orthorhombic perovskite CaVO$_{3}$(100) surface, thickness t = 10.6 Å; PBEsol (remark: doubtful); E$_{vac}$ − E$_{F}$ 3.89 eV
TiTaO4, (010) film, about 11 Å thick (on the ordered crystal's own axes); r²SCAN; E$_{vac}$ − E$_{F}$ 4.08 eV
Ba1 Ni1 Sb1(001) surface (P2$_{1}$3, #198), thickness t = 3.4 Å; PBEsol; E$_{vac}$ − E$_{F}$ 3.08 eV
Fe2 Pd6 V1(001) surface (Fmmm, #69), thickness t = 11.5 Å; r²SCAN (remark: doubtful); E$_{vac}$ − E$_{F}$ 4.66 eV